First-principles data

* missing oxygen atom near the interface of o-Hf0.5Zr0.5O2(100) on a-SiO2, 1.8 Å into the orthorhombic Hf0.5Zr0.5O2 from interface 2, total charge +1, reaction: H in the O vacancy → the vacancy + H on a nearby anion: r²SCAN (remark: one path at one site in one model; an end point may not be fully relaxed; not checked against measurements) barrier height for the reverse reaction 0.88 eV
* pyridine adsorbed on Mo(110), with half a layer of O in threefold hollows (2×1), coverage 0.89 per nm², intact: r²SCAN+rVV10 Bader charge on the adsorbate (net, positive for electron loss) 0.02 e, change in work function on adsorption (ΔΦ) -1.31 eV
* an interstitial H2 molecule in amorphous InGaZnO4 of low density (5.53 g/cm³): DD-PBE0 (remark: a learned potential made the glass; not checked against measurements) standard deviation across sites adjoining voids of the lowest barrier height ΔE‡ for one-step relocation of H2 (net charge 0) 0.28 eV, standard deviation over void-adjacent sites of the lowest single-step barrier for H2 dissociation into a metal-bound H and a hydroxyl in charge state 0 0.23 eV
* gas-phase reaction [Y(iPr)3]2 → 2 Y(iPr)3: r²SCAN-D4//PBE0-D3(BJ) (remark: not checked against measurements) enthalpy of dissociation at 298 K 187.1 kJ mol⁻¹
* PtSi (Pnma), interstitial Si: LAK + defect scattering theory (remark: not checked against measurements; the crystal distorts easily, so it may depend on the cell; a host atom left its site as it relaxed) Tr(Δρ0)/(3c) (c → 0) 47.8 μΩ cm per at.%
* gas-phase reaction ZrEt(NMe2)3 → ZrEt(NMe2)2 + NMe2: a collision-limit estimate on ωB97M-V//PBE0-D3(BJ) (remark: not checked against measurements) common logarithm of an upper bound on the high-pressure-limit rate constant in s⁻¹ at 200 °C -22.1, common logarithm of an upper bound on the high-pressure-limit rate constant in s⁻¹ at 300 °C -14.8, common logarithm of an upper bound on the high-pressure-limit rate constant in s⁻¹ at 400 °C -9.7
* the gas-phase dissociation AlH2(tBu)⁻ → AlH(tBu)⁻ + H: ωB97M-V//ωB97X-D3(BJ) (remark: not checked against measurements) fragmentation energy at 0 K 2.71 eV
* m-HfO2, Hf-site Si (Si_Hf), charge -1, spin 1/2, about C1 symmetry, nucleus: Hf with 7 O at 2.03 to 2.24 Å, 3.46 Å from the atom with the most spin: HSE06 (remark: the isotropic part lacks core polarization) A_iso(¹⁷⁷Hf) 15.3 MHz, dipolar ¹⁷⁷Hf hyperfine coupling constant T (A∥ = a_iso + 2T) 0.95 MHz
* gas-phase oxidative addition Ru(PhEt) + H2 → RuH2(PhEt), PhEt: ethylbenzene: ωB97X-D3(BJ) (ωB97X-V for some structures) transition-state entropy at 298 K and 1 bar (relative to the separated reactants, triplet path, step 2 of 2) -104.0 J/(mol K), zero-point contribution to the transition-state enthalpy (relative to the separated reactants, triplet path, step 2 of 2) 7.7 kJ/mol
* gas-phase reaction Ir(thd)(cod) → Ir(cod) + thd, cod: 1,5-cyclooctadiene, thd: 2,2,6,6-tetramethyl-3,5-heptanedionato: PBE0-D3(BJ) Ir-O bond distance to the departing ligand in the reactant complex 2.031 angstrom, total Mayer-Wiberg bond order to the leaving ligand 0.74, net charge on the dissociating ligand in the undissociated reactant from Bader analysis -0.61 e, non-ZPE-corrected dissociation energy to fragments in their unrelaxed geometries 578 kJ mol⁻¹
* Sr-doped m-HfO2 (P21/c), 3.12 cat% Sr, with 1.56% compensating O vacancies, clamped to the polar phase's (001) plane at +3% biaxial strain, in its own lowest orientation, one quasi-random Hf31SrO63 cell: HSE06 on r²SCAN+rVV10 geometries (remark: not checked against measurements) theoretical band gap Eg (counting any defect levels) 5.47 eV
* gaseous TiMeF3, name: trifluoro(methyl)titanium: ωB97X-D3(BJ) Ti–C distance 2.034 angstrom, Ti–F distance (center to ligand) 1.755 angstrom, C-Ti-F bond angle 106 degrees, θ(F–Ti–F) 113 degrees
* α-Al2O3(0001) surface without adsorbates, band of the umbrella of CH3 bonded to Si (3 modes per cell) at the reacting site after the step SiMe3(NMe2) → SiMe3* + NMe2*, 1.4 nm² cell: r²SCAN+rVV10 (remark: such values missed their lab check in r2SCAN+rVV10; the product may have lower forms) harmonic wavenumber of the lowest mode in the band 1245 cm-1, highest harmonic frequency in the band 1265 cm-1, harmonic IR band position for out-of-plane polarization 1262 cm-1, harmonic wavenumber for an electric field parallel to the surface 1252 cm-1
* N on Si's site with added H near the interface of HfO2/SiO2 on Si0.75Ge0.25(001) strained to Si, 2.7 Å into the Si0.75Ge0.25 from interface 1, the upper (001) face of Si0.75Ge0.25 against SiO2: HSE06 (remark: one site in one model; not checked against measurements) reaction energy ΔE of passivation by atom exchange with H2 molecules, for a Fermi level in the middle of the Si0.75Ge0.25 band gap (ΔE < 0 if exothermic) -0.84 eV
* β-Si3N4(0001) with 6.0 NH2 and 6.0 NH per nm², Hf atom (bonded to 4 Br, and to N of the surface) of intact adsorbed HfBr4, coverage 0.67 per nm²: r²SCAN on r²SCAN+rVV10 geometries (remark: less sure, as electrons probably drifted into a level that the hole pulls down) net Bader charge of the core-ionized hafnium atom, core-hole charge included 2.16 e, Bader electron gain ΔN of the adsorbate in response to core ionization (overestimates the transferred charge) 0.28
* ordered Hf0.5Zr0.5O2 (Pc), interstitial Li (Li_i) diffusion, an ordered alloy, path: the lowest for long-range travel along one line, charge +1: GGA-PBEsol (remark: a rival form or path lies close; not checked against measurements) activation volume for migration (positive when the barrier increases with pressure) 0.1 Å3, slope of migration energy vs. tensile biaxial strain in the (001) plane -13 meV/%, dE_m/dε (uniaxial stress ∥ [100], tensile ε > 0) -15 meV/%